Computed values

formula & space group & theory & remark & energy relative to the Pa-3 phase [meV atom⁻¹] \\
\hline
CuBr & P6$_{3}$/mmc & DFT (PBEsol) & - & 14.35 \\
MnTe$_{2}$ & P6$_{3}$/mmc & revPBE & doubtful: it includes the strain energy of another functional's geometry & 0.09 \\